Simulation summary

Compound, Case, Method, Remark, Defect-induced band shift in cation layer 7 with respect to the Fermi level [eV], Defect-induced band shift in cation layer 8 with respect to the Fermi level [eV]
a shorted capacitor of polar (Pca21) Hf0.5Zr0.5O2 (001) between Mo(110) electrodes, "8 cation planes thick, ordered alloy, bcc Mo strained to fit the film, abrupt single-domain model, polarization counted from cubic fluorite, polarized from bottom to top, with one O vacancy between cation planes 1 and 2 from the bottom, on a site that is fourfold in the bulk, one per 79 Å², neutral cell, planes counted from the interface that the polarization points away from", r2SCAN+rVV10, not checked against measurements; the defect is spread over several sites, -0.04, 0.00
shorted FeCAP made of (001)-oriented Pca21 Hf₀.₅Zr₀.₅O₂ and Pt(110) electrodes, "8 cation planes thick, ordered alloy, fcc Pt strained to fit the film, abrupt single-domain model, polarization counted from cubic fluorite, polarized from bottom to top, with one O vacancy in the outermost layer at the bottom interface, one per 79 Å², neutral cell, planes counted from the interface that the polarization points away from", r2SCAN+rVV10, not checked against measurements; the electrode is strained by up to 5.7%; an electrode reconstructed, 0.00, 0.00
a shorted capacitor of wurtzite AlN (0001) between IrAl(110) electrodes, "8 cation planes thick, CsCl-type IrAl strained to fit the film, abrupt single-domain model, polarized from bottom to top, with one N moved from the film's outermost layer into the electrode at the top interface, one per 83 Å², neutral cell, planes counted from the interface that the polarization points away from", r2SCAN+rVV10, not checked against measurements; the electrode is strained by up to 5.8%, -0.17, -0.11
orthorhombic (Pca2_1) Hf₀.₅Zr₀.₅O₂(001) ferroelectric capacitor with Ti-terminated TiN(111) electrodes at zero bias, "8 cation planes thick, ordered alloy, rock-salt TiN strained to fit the film, abrupt single-domain model, polarization counted from cubic fluorite, polarized from bottom to top, with one O vacancy in the outermost layer at the bottom interface, one per 79 Å², neutral cell, planes counted from the interface that the polarization points away from", r2SCAN+rVV10, not checked against measurements; the film became distorted at an interface, -0.01, 0.00
orthorhombic (Pca2_1) Hf₀.₅Zr₀.₅O₂(001) ferroelectric capacitor with Ta-terminated TaN(111) electrodes at zero bias, "8 cation planes thick, ordered alloy, rock-salt TaN strained to fit the film, abrupt single-domain model, polarization counted from cubic fluorite, polarized from bottom to top, with one O vacancy in the outermost layer at the bottom interface, one per 79 Å², neutral cell, planes counted from the interface that the polarization points away from", r2SCAN+rVV10, not checked against measurements; an electrode reconstructed, -0.04, 0.00
a shorted capacitor of wurtzite Al0.67Sc0.33N (0001) between Si-ended NiSi2(111) electrodes, "8 cation planes thick, ordered alloy with zigzag chains of the rarer cation, fluorite-type NiSi2 strained to fit the film, abrupt single-domain model, polarized from bottom to top, with one N vacancy in the outermost layer at the bottom interface, one per 83 Å², neutral cell, planes counted from the interface that the polarization points away from", r2SCAN+rVV10, not checked against measurements, 0.01, 0.01